compound, space group, case, method, remark, result, expt.
hexagonal C12 Ca1, "P6/mmm, No. 191", "2D form, 2 layers", LDA, -, work function 3.86 eV, -
tetragonal In4 Mg9, "I4/m, No. 87", "Ca replacing Mg (site 3 of 3), 1 in 27", r2SCAN, -, DOS near EF (about ±0.4 eV) 0.372 states/eV per atom, -
orthorhombic Mo1 Se1 Te1, "Imm2, No. 44", "As replacing Se (site 2 of 2), 1 in 8", r2SCAN+rVV10, -, lattice constant a 3.434 Å; b lattice parameter 27.07 Å; unit-cell edge length c 5.927 Å; average bond length at the dopant site (3 nearest neighbors) 2.519 Å; ΔV_atom/V_atom -1.235 %, -
tetragonal Cu4 Ni1 Pd1 Zn6, "I4/mmm, No. 139", -, optB88-vdW, doubtful: it includes the strain energy of another functional's geometry, formation energy -0.15 eV/atom, -
SrNbNO2, P4mm, "Si substituting for N, 1 in 8", SCAN+rVV10, -, computed max. energy gap near EF 0.669 eV; computed HOMO-LUMO energy gap ΔEHL 0.000 eV, "undoped SrNbNO2 (perovskite): optical gap = 1.8 eV (powder, approximate value)"
monoclinic Co3 Fe2 Ni2(100) slab, "C2/m, No. 12", 11.5 Å film, r2SCAN, -, mean nearest-neighbour (NN) spacing 2.399 Å; film thickness (nucleus to nucleus) 10.56 Å; shortest nearest-neighbor distance 2.359 Å, -
trigonal Ba1 Ge2 Y1 Zn2(112̄0) slab, "P3̄m1, No. 164", 6.4 Å film, r2SCAN, -, mean nearest-neighbour (NN) spacing 2.730 Å; film thickness (nucleus to nucleus) 4.777 Å; shortest nearest-neighbor distance 2.471 Å, -
RhCu3Al6, P3m1, "(11-20) surface, 4.1 Å film", HSE06, doubtful: it includes the strain energy of another functional's geometry, surface energy σ 1.39 J m⁻², -
BaZnSi, P63/mmc, "(11-20) surface, 8.6 Å film", HSE06, doubtful: it includes the strain energy of another functional's geometry, surface energy σ 0.75 J m⁻², -
tetragonal Nb2 Te1, "P4/nmm, No. 129", "2D form, 2 layers", rev-vdW-DF2, -, computed bandgap energy 0.00 eV, -
tetragonal B4 Co4 Ta1 Y1, "P4/mmm, No. 123", "neutral Ta-site vacancy, 40-atom cell, from the pure elements", PET-OMat-S (machine-learned potential), -, energy of formation 3.50 eV, -
rhombohedral Al2 N4 Sc1 Y1, "R3m, No. 160", "Pb replacing Y, 1 in 4", r2SCAN, -, lattice constant a 3.098 Å; unit-cell edge length c 30.74 Å; average bond length at the dopant site (6 nearest neighbors) 2.415 Å; ΔV_atom/V_atom 0.398 %, -
rock-salt ScN, "Fm3̄m, No. 225", "La replacing Sc, 1 in 16", r2SCAN, doubtful, ΔE_sub 3.65 eV, -
tetragonal Ni1 Ti2 Zn5, "I4/mmm, No. 139", -, MACE-MPA-0 (machine-learned potential), -, frequency of the lowest Γ-point optical mode (negative values denote imaginary frequencies) 101.2 cm^-1, -
tetragonal Be1 P2, "P4₁2₁2, No. 92", -, PBEsol, -, computed max. energy gap near EF 1.210 eV; computed HOMO-LUMO energy gap ΔEHL 1.210 eV, -
tetragonal Al1 Ca1 Mg1 Pt2(100) slab, "I4̄m2, No. 119", 6.1 Å film, HSE06, doubtful, DOS near EF (about ±0.2 eV) 0.244 states/eV per atom, -
orthorhombic Hf1 Pd1 Sb1(010) slab, "Pnma, No. 62", 10.9 Å film, MS-PBEl, -, computed bandgap energy 0.00 eV, -
hexagonal As1 Hf2(101̄0) slab, "P6̄2m, No. 189", 18.7 Å film, HSE12, -, DOS near EF (about ±0.2 eV) 0.360 states/eV per atom, -
D022 VPd₃(100) slab, -, 5.7 Å film, MEAM (force field), not the ground state, surface energy σ 2.18 J m⁻², -
W3Se4STe, P1, -, HSE06+D3, -, Se–neighbour distance averaged over the 3 closest atoms 2.519 Å, -
trigonal In2 Mg6 Rh1, "P31m, No. 157", "Ga replacing In, 1 in 12", r2SCAN, doubtful, DOS near EF (about ±0.4 eV) 0.351 states/eV per atom, -
tetragonal Ti4 Zn1, "I4/mmm, No. 139", "Nb replacing Ti (next to 12 Ti), 1 in 20", HSE06, -, DOS near EF (about ±0.4 eV) 0.790 states/eV per atom, -
BaTl2S2, R-3m, "Cd substituting for Tl, 1 in 14", LDA, "doubtful: the moment doesn't fit the electron count, so bands are partly filled on this k-mesh", computed max. energy gap near EF 0.924 eV; computed HOMO-LUMO energy gap ΔEHL 0.000 eV, -
monoclinic ordered Zr₀.₇₅Ti₀.₂₅Te₂, "C2/m, No. 12", -, HSE06+D3(BJ), -, DOS near EF (about ±0.4 eV) 0.210 states/eV per atom, -